{"compound": "Zn2GeTe4", "space_group": "I-42m, tetragonal", "method": "r2SCAN+rVV10 shifted to the HSE06 gap", "theoretical E_onset − E_g [eV]": 0.55, "E_onset (direct absorption, α = 10/μm) [eV]": 1.90, "α_dir(589 nm) [per μm]": 19, "ideal PCE at 0.5 μm absorber thickness (direct transitions only) [%]": 17.7}
{"compound": "Zr5AgPb3", "space_group": "P63/mcm, hexagonal", "method": "DFT-r2SCAN", "number of electrons in occupied 6p states per Pb atom": 3.0, "mean energy of the filled lead 6p states measured from the Fermi level [eV]": -2.56}
{"compound": "Sc4Ir2PdZn", "space_group": "R-3m, rhombohedral", "method": "DFT-r2SCAN", "N(E_F) with SOC [per eV per atom]": 0.54}
{"compound": "Ag2SnTe3", "space_group": "Cc, monoclinic", "method": "r2SCAN+rVV10", "bulk modulus B_0 [GPa]": 40}
{"compound": "TiNiP2", "space_group": "P4/nmm, tetragonal", "method": "DFT-r2SCAN", "plasma frequency [eV]": 3.24, "√⟨v_F²⟩ [×10⁵ m/s]": 4.62, "ρ_0λ product [×10⁻¹⁶ Ω m²]": 22.9, "minimum plasma frequency [eV]": 2.18, "ω_p,max [eV]": 3.65, "ρλ product along the best axis [×10⁻¹⁶ Ω m²]": 18.6}
{"compound": "CsSr2Nb3O10", "space_group": "P4/mmm, tetragonal", "method": "DFT-r2SCAN", "modulus of elasticity in shear [GPa]": 54.0, "Young's modulus E [GPa]": 137, "Poisson's coefficient ν": 0.27, "crystal density [g/cm³]": 5.17, "bulk modulus under hydrostatic loading [GPa]": 87.2, "Ranganathan–Ostoja-Starzewski anisotropy index": 1.9}
{"compound": "Ca5YAg6", "space_group": "Cmmm, orthorhombic", "method": "DFT-r2SCAN", "number of electrons in occupied 4d states per Y atom": 2.4, "mean energy of the filled yttrium 4d states measured from the Fermi level [eV]": -1.63, "number of electrons in occupied 4d states per Ag atom": 9.9, "mean energy of the filled silver 4d states measured from the Fermi level [eV]": -5.05}
{"compound": "Nb3Mn8Si", "space_group": "P3m1, trigonal", "method": "DFT-r2SCAN", "NN Mn–Mn separation [Å]": 2.37, "shortest Mn–Si distance [Å]": 2.79, "shortest Nb–Si distance [Å]": 2.79, "shortest Nb–Mn distance [Å]": 2.80}
{"compound": "Pr2Fe2Si2C", "space_group": "C2/m", "method": "DFT-r2SCAN", "atomic volume [A^3/atom]": 17.6}
{"compound": "Ni2AuZn", "space_group": "P4/mmm, tetragonal", "method": "DFT-r2SCAN", "local magnetic moment on Ni [Bohr magnetons]": 0.41, "local magnetic moment on Au [Bohr magnetons]": 0.03}
{"compound": "La2Y2S3", "space_group": "C2/m", "method": "r2SCAN+rVV10", "avg. Bader vol. (La) [Å³]": 25.1, "avg. Bader vol. (Y) [Å³]": 24.4, "avg. Bader vol. (S) [Å³]": 27.4}
{"compound": "Y3Mg2RhIr2In", "space_group": "Amm2", "method": "DFT-r2SCAN", "modulus of elasticity in shear [GPa]": 34.3, "Young's modulus E [GPa]": 92.3, "Poisson's coefficient ν": 0.35, "crystal density [g/cm³]": 8.17, "bulk modulus under hydrostatic loading [GPa]": 101, "Ranganathan–Ostoja-Starzewski anisotropy index": 0.50}
{"compound": "C10H8Hg2N6S4", "space_group": "C2/c", "method": "r2SCAN+rVV10", "average electron effective mass [m_e]": 2.30}
{"compound": "AgAuSe", "space_group": "Cc, monoclinic", "method": "r2SCAN+rVV10", "formation energy from the elements [eV per atom]": -0.03}
{"compound": "Cm3SbO7", "space_group": "Cmcm, orthorhombic", "method": "DFT-r2SCAN", "number of electrons in occupied 5p states per Sb atom": 1.1, "mean energy of the filled antimony 5p states measured from the valence band edge [eV]": -5.55, "number of electrons in occupied 2p states per O atom": 4.9, "mean energy of the filled oxygen 2p states measured from the valence band edge [eV]": -3.18}
{"compound": "CPO2NF2", "space_group": "I-4", "method": "r2SCAN+rVV10", "shortest C–O distance [Å]": 1.15, "shortest C–N distance [Å]": 1.22, "shortest P–O distance [Å]": 1.45, "shortest P–F distance [Å]": 1.53}
{"compound": "FrMnAtO6", "space_group": "P312", "method": "DFT-HSE06", "theoretical E_g^dir [eV]": 2.61, "theoretical band gap with SOC [eV]": 2.58}
{"compound": "Tl2InBr3", "space_group": "R-3c, rhombohedral", "method": "r2SCAN+rVV10", "in-plane electron effective mass m*_ab [m_e]": 0.40, "effective electron mass in the c direction [m_e]": 0.27}
{"compound": "AgIn2Te3At", "space_group": "Cm, monoclinic", "method": "r2SCAN+SOC", "spin splitting of the valence band [meV]": 21, "valence-band spin-splitting constant [eV Å]": 0.60, "conduction-electron spin splitting [meV]": 8, "conduction band spin splitting parameter α_c [eV Å]": 0.56}
{"compound": "NaCuCd2F8", "space_group": "Cmmm, orthorhombic", "method": "DFT-r2SCAN", "formation energy from the elements [eV per atom]": -2.29}
{"compound": "Ti5Fe4Pd", "space_group": "P4/mmm, tetragonal", "method": "DFT-r2SCAN", "crystal density [g/cm³]": 6.83}
{"compound": "Tl2Cr3O12", "space_group": "Pbcn", "method": "DFT-r2SCAN", "splitting of the top two valence bands [eV]": 0.00}
{"compound": "LiLaGeO4", "space_group": "Pbcn, orthorhombic", "method": "r2SCAN shifted to the HSE06 gap", "refractive index along the a axis at 589 nm": 1.88, "index of refraction along b at a wavelength of 589 nm": 1.90, "index of refraction for c-polarized light (589 nm)": 1.89}
{"compound": "K3NpSb2Se6", "space_group": "C2/m, monoclinic", "method": "r2SCAN+rVV10", "EFG tensor eigenvalue V_zz for Sb [×10²¹ V/m²]": -2.21, "antimony electric field gradient (EFG) asymmetry parameter": 0.00, "abs(C_Q) for Sb [MHz]": 29.0, "highest Sb NQR frequency [MHz]": 8.71}